NbMgSc (space group P4/nmm); r²SCAN; incompressibility: 66 GPa